Simulation summary

At the SCAN+rVV10 level, trigonal Co3Pd2Pt3 [P3m1, no. 156] shows an average DOS within approximately ±0.2 eV of the Fermi level of 0.900 states/eV per atom, a spin polarization P close to the Fermi level of -59.34 % and a maximum spin magnetic moment on a single atom of 2.170 μ_B.
At the DFT-LDA level, hexagonal Mn3Si [P63/mmc, no. 194] (with the lattice vectors of Mn3Ge) shows an average DOS within approximately ±0.2 eV of the Fermi level of 1.631 states/eV per atom, a spin polarization P close to the Fermi level of 24.51 % and a maximum spin magnetic moment on a single atom of 0.605 μ_B. In the lab, unstrained Mn3Si (DO3, Fm-3m) shows an ordered moment of 0.19 μB (for Mn, A,C site).
At the GGA-PBEsol level, tetragonal Sc5Co4In [P4/mmm, no. 123] shows an average DOS within approximately ±0.2 eV of the Fermi level of 0.498 states/eV per atom, a spin polarization P close to the Fermi level of 27.60 %, a maximum spin magnetic moment on a single atom of 0.534 μ_B, a magnetocrystalline anisotropy energy (positive for an easy axis) of -0.004 meV atom⁻¹, a magneto-crystalline anisotropy energy (MAE) per volume (positive values favour an easy axis) of -0.043 MJ/m³ and an orbital moment of the most magnetic element of 0.020 μ_B.
At the HSE level, tetragonal MgLa2NiIn [P4/mmm, no. 123] (applied [110]–[001] shear of +3%) shows an average DOS within approximately ±0.2 eV of the Fermi level of 0.619 states/eV per atom, a strain energy per atom of 1.964 meV atom⁻¹ and a shear stress τ of 0.736 GPa.
At the r2SCAN-L level, tetragonal CuO [P42/mmc, no. 131] (+2.25% biaxial strain in (110), no Poisson relaxation) shows an average DOS within approximately ±0.2 eV of the Fermi level of 0.570 states/eV per atom, a Fermi-surface average of v_F of 2.885 10⁵ m/s, a strain energy per atom of 12.27 meV atom⁻¹ and an average in-plane normal stress (+ tensile, − compressive) of 8.149 GPa.
At the rMS-RPBEl level, hexagonal CeCuCd [P-62m, no. 189] shows an average DOS within approximately ±0.2 eV of the Fermi level of 2.151 states/eV per atom, a spin polarization P close to the Fermi level of 55.86 % and a maximum spin magnetic moment on a single atom of 0.647 μ_B.
According to MS-B86bl, tetragonal Sc2TiZnN [P4/mmm, no. 123] (uniaxial strain ε = -3% along [001]) has an average DOS within approximately ±0.2 eV of the Fermi level of 0.546 states/eV per atom, a strain energy per atom of 12.94 meV atom⁻¹ and a stress along the uniaxial loading direction (positive for tension) of -8.665 GPa.
According to DFT-LDA, orthorhombic Pt3Cu3Ga2 [Pmmm, no. 47] (with the lattice vectors of Ag3Cu3Ga2) has an average DOS within approximately ±0.2 eV of the Fermi level of 0.274 states/eV per atom.
At the optB86b-vdW level, tetragonal In3P2Sb [I4/mmm, no. 139] (under 3 GPa pressure) shows an average DOS within approximately ±0.2 eV of the Fermi level of 0.502 states/eV per atom.
According to LDA (VWN), tetragonal V7Ir [I4/mmm, no. 139] has an average DOS within approximately ±0.2 eV of the Fermi level of 0.879 states/eV per atom.
At the r2SCAN+SOC level, orthorhombic LaIrAg [Imma, no. 74] shows an average DOS within approximately ±0.2 eV of the Fermi level of 0.487 states/eV per atom.
According to r²SCAN, tetragonal ScRhSnAl4 [P4/mmm, no. 123] (with the lattice vectors of ScRhGaAl4) has an average DOS within approximately ±0.2 eV of the Fermi level of 0.275 states/eV per atom, a shear modulus (VRH average) of 66.15 GPa, an E_VRH of 170.8 GPa, a C11 of 249.4 GPa, a C12 of 71.01 GPa and a C13 of 84.02 GPa.